{"compound": "SiGe3C", "space_group": "Imm2", "method": "r2SCAN meta-GGA", "ΔHf [eV/atom]": 0.36}
{"compound": "YNi2B2C", "space_group": "I4/mmm", "system": "shear strain of +4.5% between the [001] and [100] directions", "method": "DFT (PBEsol)", "density of states N(E) averaged over approximately EF ± 0.2 eV [states/eV per atom]": 0.476, "total energy per atom referenced to zero strain [meV atom⁻¹]": 4.174, "shear stress σs [GPa]": 2.825}
{"compound": "monoclinic AlNbO4", "system": "[010] axis strained uniaxially by +1.5%", "method": "r²SCAN+D3(BJ)", "V/N [Å3/atom]": 11.8}
{"compound": "FeAg3F7", "space_group": "Cmmm", "method": "AM05", "density of states N(E) averaged over approximately EF ± 0.4 eV [states/eV per atom]": 0.567, "spin polarization near EF [%]": 32.18, "largest local magnetic moment (spin contribution) [Bohr magnetons]": 3.997}
{"compound": "CuVO3", "space_group": "Im-3", "system": "under biaxial strain of +0.8% in the (111) plane", "method": "r2SCAN meta-GGA", "V/N [Å3/atom]": 9.5}
{"compound": "MgZnPb4Sn2Se4S4", "space_group": "Pm", "system": "under an applied pressure of 4 GPa", "method": "PET-MAD-S 1.6 (machine-learned potential)", "V/N [Å3/atom]": 23.5}
{"compound": "Ru3Ga", "space_group": "Fm-3m", "system": "in the Co3Ga lattice", "method": "r2SCAN meta-GGA", "mean carrier speed at the Fermi energy [10⁵ m/s]": 2.363}
{"compound": "ZrTi4Ir", "space_group": "C2/m", "system": "under biaxial strain of +0.75% in the (001) plane", "method": "CHGNet 0.3.0 (machine-learned potential)", "V/N [Å3/atom]": 17.5}